When W at the fcc Cu Σ7 (321)[1̄11] symmetric tilt GB (solute concentration at the boundary of 1 atom/0.96 nm²) is calculated with r²SCAN (remark: not checked against measurements), the surface segregation energy from a substitutional site in bulk Cu, solute left at its as-cleaved site (negative if bound) is 0.48 eV.
When P at the coincidence interface of Cu(111) with Ti-terminated TiN(111) (one solute atom per 0.66 nm², matched at 4:3 surface cells, rotated by 30°, TiN strained by -2.4% and -2.4%) is calculated with r²SCAN (remark: not checked against measurements; an idealized interface, with no sites tried inside the TiN; the conductor would break within itself first), the solute free-surface segregation energy, TiN fracture surface vs bulk Cu substitutional site (negative if favourable) is -2.12 eV.